Ba$_{3}$ZrHf$_{2}$O$_{9}$ (No. 164) by DFT (r2SCAN) => electron effective mass 0.51 m0
CuGaCl4 (P2/m) by r²SCAN+D3(BJ) (remark: doubtful) => electron effective mass 0.70 m0
Pb$_{2}$ZrTiO$_{6}$ (lead zirconate titanate 50/50) (No. 123), at 3 GPa by DFT (PBEsol) (remark: doubtful) => electron effective mass 0.73 m0
In3GaP4 (Amm2), -0.75% biaxial strain in the (001) plane by GLLB-SC => electron effective mass 0.10 m0
CdSn$_{2}$ZnO$_{4}$ (No. 107), on the lattice of MgSn2ZnO4 by PBE+D3(BJ) => electron effective mass 0.45 m0
2H-carborundum (No. 186), +0.75% biaxial strain in the (0001) plane by DFT (LDA) => electron effective mass 0.35 m0; vs lab value: unstrained SiC (α, wurtzite, P63mc): electron mass = 0.6 m_e
SnGe$_{3}$S$_{4}$ (No. 8) by DFT (PBE) (remark: doubtful: the gap is so narrow that the bands may be inverted) => electron effective mass 0.19 m0
Cd$_{3}$ZnS$_{2}$Se$_{2}$ (No. 35) by PBEsol+D3(BJ) => electron effective mass 0.09 m0
ordered In<sub>0.5</sub>Ga<sub>0.5</sub>AlO<sub>3</sub> (Cm), uniaxial strain ∥ [100]: -1% by PBE+D3 => electron effective mass 0.27 m0
SnSi$_{4}$Ge$_{5}$ (No. 82), +2% uniaxial strain along [100] by GLLB-SC => electron effective mass 0.28 m0
Al$_{2}$TeSe (No. 160) by PBE+D3(BJ) => electron effective mass 0.35 m0
MgInAlO4 (R3m), -1% uniaxial strain along [1-100] by DFT (r2SCAN) => electron effective mass 0.32 m0
CsCdI2Br (C2) by PBE+SOC (remark: doubtful) => electron effective mass 0.24 m0
GaSc7N8 (Pmm2) by DFT (PBEsol) => electron effective mass 1.85 m0
Ba$_{2}$SnTiO$_{6}$ (No. 123), +1% biaxial strain in the (110) plane by DFT (PBE) (remark: doubtful) => electron effective mass 0.40 m0
ScInO3 (R3c) by RPBE => electron effective mass 0.40 m0
MgZnTe$_{2}$ (No. 156), -1.2% biaxial strain in the (0001) plane by DFT (PBEsol) => electron effective mass 0.12 m0
NaP$_{2}$BiSe$_{6}$ (No. 4), +1% biaxial strain in the (001) plane, other dimensions held by DFT (PBE) => electron effective mass 1.14 m0
K$_{2}$NaGaAs$_{2}$ (No. 72), -2% biaxial strain in the (001) plane by DFT (PBEsol) => electron effective mass 0.13 m0
Ge3SiO8 (P2/m), +0.8% biaxial strain in the (010) plane by DFT (PBEsol) => electron effective mass 0.28 m0
KLaHf$_{2}$O$_{6}$ (No. 225) by LDA+U => electron effective mass 2.61 m0
Al$_{4}$Ga$_{2}$PNAs$_{4}$ (No. 21) by DFT (PBE) => electron effective mass 0.07 m0
Ag$_{2}$Li$_{2}$OI$_{2}$ (No. 139) by DFT (PBEsol) => electron effective mass 0.23 m0
AlP (aluminum monophosphide) (No. 166) by DFT (PBE) => electron effective mass 0.23 m0